Within r²SCAN molecular dynamics, one impact of a neutral 6.8 eV Xe atom on clean (111) surface of platinum (incident at 30° from the normal, on a line that passes 0.97 Å from Pt at the top and 1.60 Å from Pt at the top, slab at 0 K) (remark: not checked against measurements; one trajectory, not a mean) is found to have a final kinetic energy of the scattered Xe atom of 2.77 eV, a percentage of initial kinetic energy retained by the reflected xenon of 40.7 %, a polar emission angle of reflected xenon, measured from the target normal of 53 deg and a scattering angle θ of reflected xenon (from the direction of incidence) of 99 deg.